| Crystal | Space group | System | Method | Remark | Net moment [μB per atom] |
|---|---|---|---|---|---|
| MnFeIn | #62 | - | DFT-PBEsol | - | 1.8 |
| C6H16CoN10O8 | P-1 | +3.6% biaxial strain in the (001) plane | HSE06+D3 | - | 0.1 |
| Fe9Mo3Co2 | #38 | at p = 15 GPa | DFT-PBEsol | - | 1.3 |
| FeCo2PtN | #123 | biaxial ε_∥ = +1%, (001) plane | r²SCAN-L | - | 1.3 |
| RbCoO6Cl | P312 | - | TM | - | 0.1 |
| MnS | P42/mnm | - | DFT (LDA) | not the ground state | 2.3 |
| FeAl5 | #189 | spins antiparallel between neighbouring (10-11) planes | DFT (LDA) | - | 0.0 |
| Co2Ga2S5 | #194 | - | DFT-HSE06 | - | 0.2 |